{"compound": "Pb2PtPd4Hf", "space_group": "#139", "method": "r2SCAN meta-GGA", "ΔH_f [eV per atom]": -0.56}